Computed values

crystal, space group, system, experiment, theory, remark, result
NaLiGeTeO6, R3, -, -, GGA-PBEsol, doubtful, direction-averaged hole mass m_h (harmonic mean) 4.828 m0
PdPt5Ge3, Amm2, -, -, r²SCAN, -, E_form -0.4 eV atom⁻¹
PbTe, P63/mmc, under uniaxial strain of -2% in the [0001] direction, "unstrained PbTe (Fm-3m): refractive index = 5.5 (infrared, over 3.5-40 um)", r²SCAN, -, lowest photon energy hν with α ≥ 10 μm⁻¹ 1.742 eV; power reflection coefficient at 589 nm 58.23 %; refractive index n (λ = 589 nm) 6.382; imaginary part of the refractive index at 589 nm 2.572; refractive index n (λ = 193 nm) 0.586; imaginary part of the refractive index at 193 nm 2.016
NaK3ZrSe2S2, Cmm2, -, -, r²SCAN, -, crystal density 1.592 g cm⁻³; mean NN distance 2.698 angstrom; lattice constant a 9.636 angstrom; unit cell dimension b 12.39 angstrom; cell length c 7.924 angstrom; average K-site bond length (4 nearest neighbors) 3.236 angstrom